DFT results

Calculations on ordered Ga0.4Al0.6As0.6Sb0.4 (Imm2, no. 44) with DFT (r2SCAN) yield a hole mass (harmonic mean over directions) of 0.188 m_e. Calculations on a neutral In vacancy defect (site 5 of 8) in In8N7As (Pm, no. 6) (periodic cell with 32 atoms) with DFT (r2SCAN) (remark: doubtful: the cell, or its vacuum, may be too small for this result) yield a mean outward shift of the defect site's first shell of neighbours of 0.734 Å and a largest shift of a host atom of 1.092 Å. Calculations on lithium hexafluorophosphate (1 1 0) (Fm-3m, no. 225) (thickness t = 12.9 Å) with DFT (PBEsol) yield an electron affinity of 2.15 eV. With DFT (r2SCAN), we obtain for ordered Lu2Sn1.5Ge0.5O7 (R-3m, no. 166) a mean electron effective mass of 0.33 m_e.